At the r²SCAN level, tantalum at the coincidence-lattice interface of iridium (111) with the oxygen-terminated (0001) face of α-quartz SiO2 (optimal segregation site, A = 0.83 nm² per solute, coincidence lattice of 13:4 surface meshes, azimuthal rotation 13.9°, SiO2 strained by -0.4% and -0.4%) (remark: an idealized interface, with no sites tried inside the SiO2; the partner has distorted) shows a distance from the Ta solute to the nearest O atom of 1.91 Å, a distance from the Ta solute to the nearest Ir atom of 2.42 Å, a Ta solute charge from Bader analysis of 2.46 e and a Voronoi atomic volume of segregated Ta of 11.6 Å^3.